compound & symmetry & system & theory & result & measured \\
\hline
Al$_2$SbCl & No. 187 & in the Tl$_2$SbCl lattice & rev-vdW-DF2 & average nearest-neighbor distance 2.633 Å; average first-shell bond length around the Al site 3.053 Å & - \\
hcp Cu & No. 194 & (0001) in-plane biaxial strain of +2%, no out-of-plane cell relaxation & PBEsol & average nearest-neighbor distance 2.549 Å; minimum distance from Cu to its nearest neighbors 2.549 Å; longest Cu bond length in the first coordination shell 2.564 Å & - \\
fcc Pd & - & (001) in-plane biaxial strain of -3%, no out-of-plane cell relaxation & r2SCAN & average nearest-neighbor distance 2.681 Å; minimum distance from Pd to its nearest neighbors 2.681 Å; longest Pd bond length in the first coordination shell 2.723 Å & - \\
TaSiC2 & P63mc & +2.25% biaxial strain in the (0001) plane, other dimensions held & PBEsol & average nearest-neighbor distance 1.985 Å; minimum distance from Ta to its nearest neighbors 2.064 Å; longest Ta bond length in the first coordination shell 2.160 Å & - \\
Ni & No. 225 & - & PBE & average nearest-neighbor distance 2.487 Å; a-axis length 3.517 Å; mean Ni-site bond distance (CN = 12) 2.487 Å & a = 3.524 Å (fcc) \\
GeSb2Te4 & - & sheet, +1% biaxial strain in its plane & PBE & average nearest-neighbor distance 2.994 Å; thickness d from the bottommost to the topmost atom 11.04 Å; minimum distance from Te to its nearest neighbors 2.846 Å; longest Te bond length in the first coordination shell 3.316 Å & - \\
WMo & Cmme & +2% biaxial strain in the (010) plane, other dimensions held & PBE & average nearest-neighbor distance 2.766 Å; minimum distance from Mo to its nearest neighbors 2.766 Å; longest Mo bond length in the first coordination shell 2.802 Å & - \\
2H-MoTe$_2$ & - & (0001) in-plane biaxial strain of +1.5%, no out-of-plane cell relaxation & rev-vdW-DF2 & average nearest-neighbor distance 2.743 Å; minimum distance from Mo to its nearest neighbors 2.743 Å; longest Mo bond length in the first coordination shell 2.743 Å & - \\
Ni$_6$Pt$_5$Mn & No. 123 & (001) in-plane biaxial strain of +2%, no out-of-plane cell relaxation & r2SCAN & average nearest-neighbor distance 2.623 Å; minimum distance from Pt to its nearest neighbors 2.632 Å; longest Pt bond length in the first coordination shell 2.771 Å & - \\
ZnCd$_2$Te$_3$ & No. 8 & +1% strain along [001], no Poisson relaxation & PBE & average nearest-neighbor distance 2.765 Å; minimum distance from Zn to its nearest neighbors 2.702 Å; longest Zn bond length in the first coordination shell 2.752 Å & - \\
HfO$_2$ & No. 152 & applied [11$\bar{2}$0]–[1$\bar{1}$00] shear of +1.5% & PBEsol & average nearest-neighbor distance 1.935 Å; minimum distance from O to its nearest neighbors 1.934 Å; longest O bond length in the first coordination shell 1.938 Å & - \\
ScBiTe$_3$ & - & two-dimensional structure & PBEsol & average nearest-neighbor distance 2.832 Å; thickness d from the bottommost to the topmost atom 4.376 Å; a-axis length 4.145 Å; unit-cell parameter b 23.80 Å; average first-shell bond length around the Sc site 2.848 Å & - \\